We ran DFT-PBE on Al2CuAg2 (Immm, No. 71) and found that its longest Al bond length in the first coordination shell is 2.982 Å.
When BeSnAs2 (R3m) is calculated with PET-MAD-S 1.6 (machine-learned potential), the lowest zone-center optical phonon frequency (negative if imaginary) is 61.68 cm⁻¹.
When anatase TiO2 is calculated with PET-MAD-S 1.6 (machine-learned potential), the lowest zone-center optical phonon frequency (negative if imaginary) is 118.3 cm⁻¹.
When Ga4PAs3 (R3m) is calculated with DFT-PBEsol, the average electron effective mass is 0.05 m0. When GaP0.25As0.75 (alloy, F-43m) is measured, the electron mass is 0.15 m_e (5.7e+18 carriers per cm³, 300 K, n-type, reflectivity and Faraday rotation).
When a two-dimensional crystal of NbYN2Br2 is calculated with DFT-PBEsol, the average nearest-neighbor distance is 2.303 Å, the distance between the outermost atomic planes is 6.026 Å, the lattice parameter a is 3.584 Å, the cell parameter along the b axis is 4.034 Å and the avg. NN distance at the Y site (4 neighbors) is 2.272 Å.
We ran mBJ on ZrO2 (C2/m) (on the lattice of TiO2) and found that its calculated energy band gap is 4.72 eV. In the lab, unstrained ZrO2 (phase not stated) shows a band gap of 5.68 eV.
When Ti2CaSrO6 (I-42m, No. 121) (-3.6% biaxial strain in the (001) plane) is calculated with DFT-HSE06, the calculated energy band gap is 3.83 eV.
When AlFe2Mo (I4/mmm, No. 139) (-4.5% biaxial strain in the (001) plane, other dimensions held) is calculated with DFT-PBE, the D(E) averaged from about 0.4 eV below to about 0.4 eV above E_F is 0.756 states/eV per atom, the largest atomic spin magnetic moment is 0.740 Bohr magnetons, the strain-induced change in total energy is 81.53 meV atom⁻¹ and the average in-plane normal stress (+ tensile, − compressive) is -24.41 GPa.
We ran DFT-PBEsol on InSb (R-3m, No. 166) (at 2 GPa) and found that its compression modulus is 64 GPa. When InSb (zincblende, F-43m) at ambient pressure is measured, the bulk modulus is 46 GPa.
When ZrClF (P6_3/mmc, No. 194) (on the lattice of TiClF) is calculated with DFT-PBEsol, the D(E) averaged from about 0.2 eV below to about 0.2 eV above E_F is 0.833 states/eV per atom.
We ran DFT-PBE on MoKS2 (P-1, No. 2) (+2% uniaxial strain along [100]) and found that its mean atomic volume is 20.2 Å^3/atom.
We ran DFT-PBE on Al3P2As (P3m1, No. 156) (remark: doubtful: it includes the strain energy of another functional's geometry) and found that its formation energy per atom is -0.58 eV/atom.